* theta-alumina, V_O-H_i complex, charge +1, at a 3-fold site of O, Cs symmetry, local vibrational mode: the only one, mainly a stretch of Al-H: HSE06 at r²SCAN's lattice (remark: the H fills the vacancy) harmonic vibrational frequency 1535 1/cm